Sr₂SiO₄ (Fddd)
functional: r²SCAN
rate of change of the band gap with pressure: 51.4 meV/GPa
calculated V(dE_g/dV): -4.67 eV
calculated hydrostatic deformation potential of the lowest direct gap (dE/d ln V): -4.87 eV
bulk modulus B: 90.9 GPa

Na₂Sc₃Cl₈ (Cm)
functional: r²SCAN
n(Sc 3d) per atom summed over filled states: 1.6
occupied Sc 3d band center relative to the valence band maximum: -2.85 eV
n(Cl 3p) per atom summed over filled states: 5.5
occupied Cl 3p band center relative to the valence band maximum: -5.64 eV

Mg₅Ti (Pmma)
functional: r²SCAN
shear elastic modulus: 26.4 GPa
Young's modulus of elasticity: 66.6 GPa
Poisson's ratio ν: 0.26
ρ: 2.20 g/cc
bulk modulus B: 46.4 GPa
universal elastic anisotropy index: 6.6

AgBiPdSe3 (P212121)
functional: r2SCAN+rVV10
V/N: 24 A^3/atom

K5TlMo4O16 (P2/m)
functional: r²SCAN
mean Bader charge on potassium atoms: 0.88 e
mean Bader charge on thallium atoms: 1.75 e
mean Bader charge on molybdenum atoms: 2.70 e
mean Bader charge on oxygen atoms: -1.06 e

CaSc4O6 (Cmcm)
functional: r²SCAN
unscreened Drude plasma frequency ħω_p: 2.92 eV
lowest unscreened intraband plasma energy over electric-field directions: 0.85 eV
lowest plasmon frequency: 2.35 eV
energy width of the transparent range above the plasmon: 2.85 eV
−ε′/ε″ (633 nm): 1.8
solar-weighted absorptance of an optically thick sample: 48 %

CsLi2I2Cl (Cmcm)
functional: r2SCAN+rVV10 shifted to the HSE06 gap
static refractive index n(0): 1.76
high-frequency relative permittivity: 3.08
optical constant n at 589 nm: 1.79
birefringence in the long-wavelength limit: 0.019
Δn(589 nm): 0.020
Vd: 31

Zr₃Cu₂Zn (P4/mmm)
functional: r²SCAN
magnetic moment at the Cu site: 0.08 μB

Sr3LaV3O12 (Cm)
functional: r²SCAN
ΔE_hull: 33 meV per atom
atomization energy per atom: 6.17 eV per atom
ρ: 4.58 g/cc

Y₃MgIr₂PtZn₂ (Amm2), 193Ir Mössbauer spectroscopy
functional: r²SCAN
δIS (Ir, rel. to Ir metal): 2.10 mm/s

Yb₂SiS₄ (P2₁/m)
functional: r²SCAN
ρ: 5.52 g/cc

Ba3Co3(TeO6)(PO4)2 (P321)
functional: r2SCAN+U
Pugh ratio (K/G): 2.67
longitudinal acoustic velocity: 5.05 km s⁻¹
transverse wave speed cT: 2.52 km s⁻¹
average acoustic velocity: 2.83 km s⁻¹
Debye temperature: 345 K
theoretical minimum κL: 0.95 W m-1 K-1

Li₃BiMg₂O₆ (C2/m)
functional: r²SCAN
calculated smallest direct band-gap energy Eg,dir: 2.90 eV
calculated fundamental gap including spin–orbit effects: 2.81 eV

NiSe₂ (P-3m1)
functional: r2SCAN+rVV10
energy width ΔE of the hyperbolic window: 0.00 eV
average interband dielectric loss factor ε″ over the 800–2500 nm band: 34

Gd₂Ni₇ (R-3m)
functional: r²SCAN
ρλ along the worst axis: 22.7 ×10⁻¹⁶ Ω m²
current spin polarization: -19 %

Ca4Ag2Ge (R-3m)
functional: r²SCAN
Ca-3d N(EF) per eV per Ca atom: 0.26
Ag-4d N(EF) per eV per Ag atom: 0.015
Ge-4s N(EF) per eV per Ge atom: 0.027
Ge-4p N(EF) per eV per Ge atom: 0.14

TlPbO(AsO4) (C2/c)
functional: r²SCAN
V/N: 15 A^3/atom

Zr2TiAl3 (P63/mmc)
functional: r²SCAN
lightness (L*): 77
color coordinate a*: 0.00
CIELAB b*: -2
CIELAB chroma C*: 2

Sr2AgAu (Amm2)
functional: r²SCAN
reflectance at a wavelength of 450 nm: 52 %
reflectance at a wavelength of 550 nm: 50 %
reflectance at a wavelength of 633 nm: 57 %
reflectance at a wavelength of 650 nm: 56 %

NaAg₂HCl₄ (Fmm2)
functional: r²SCAN
valence-band separation Ev1 − Ev2: 0.11 eV

Y₂CuAu₃Si₄ (P-4m2)
functional: r²SCAN
ε″ (interband, 3 eV): 15
ε″ (interband, 5 eV): 9.3

Ba₅Ru₂O₉(O₂) (C2/c)
functional: r²SCAN
stiffness coefficient c46: 2.9 GPa

FrPbBi (Imm2)
functional: r2SCAN+rVV10
electron effective mass along a: 0.095 m0
me* along b: 2.3 m0
c-axis electron effective mass: 5.5 m0

Ba₂Lu₂O₅ (P4/mmm)
functional: r2SCAN with spin–orbit coupling
spin splitting ΔEVB: 0.00 meV
VB spin-splitting coefficient α: 0.00 eV Å
SOC-induced conduction-band spin splitting: 0.00 meV
SOC-induced spin-splitting parameter α (conduction band): 0.00 eV Å

AgPdInO₄ (Imma)
functional: r²SCAN
K0: 136 GPa

LiBiI4 (P2/m)
functional: r2SCAN+rVV10
mean Bader charge on lithium atoms: 0.91 e
mean Bader charge on bismuth atoms: 1.19 e
mean Bader charge on iodine atoms: -0.52 e

ScRhCuZn (I-4m2)
functional: r²SCAN
remark: metallic, and in good metals electrons carry most of the heat
Pugh ratio (K/G): 2.88
longitudinal acoustic velocity: 5.08 km s⁻¹
transverse wave speed cT: 2.48 km s⁻¹
average acoustic velocity: 2.78 km s⁻¹
Debye temperature: 339 K
theoretical minimum κL: 0.93 W m-1 K-1

Rb₂Mg₃Cl₈ (C2/m)
functional: r2SCAN+rVV10
electron effective mass m*: 0.46 m0

La₄Au₃Sb₈ (P-4m2)
functional: r2SCAN+rVV10
n(La 5d) per atom summed over filled states: 2.2
occupied La 5d band centre relative to EF: -2.54 eV
n(La 4f) per atom summed over filled states: 0.2
occupied La 4f band centre relative to EF: -1.42 eV
n(Au 5d) per atom summed over filled states: 9.6
occupied Au 5d band centre relative to EF: -4.80 eV

MgNiSnO(PO₄)₂ (Pnma)
functional: r2SCAN+U shifted to the HSE06 gap
static refractive index n(0): 1.67
high-frequency relative permittivity: 2.80
optical constant n at 589 nm: 1.69
birefringence in the long-wavelength limit: 0.034
Δn(589 nm): 0.035
Vd: 59

Y₂RuAlC (P4/mmm)
functional: r²SCAN
ρλ along the worst axis: 19.9 ×10⁻¹⁶ Ω m²

ZnP₃ (Pmmn)
functional: r²SCAN
ε″ (interband, 0.5 eV): 0.02
ε″ (interband, 0.75 eV): 0.00
ε″ (interband, 1 eV): 0.03
ε″ (interband, 1.25 eV): 0.32
ε″ (interband, 1.5 eV): 0.93
ε″ (interband, 2 eV): 1.5